{"compound": "α-gallium nitride", "system": "P–Li complex (PN–LiGa), defect charge +1, electron spin 1/2, point symmetry ~C1", "method": "HSE", "remark": "this charge is never the stable one", "net spin on all the Ga atoms [electrons]": 0.12, "net spin on all the Li atoms [electrons]": 0.02, "net spin on all the N atoms [electrons]": 0.39, "net spin on all the P atoms [electrons]": 0.47}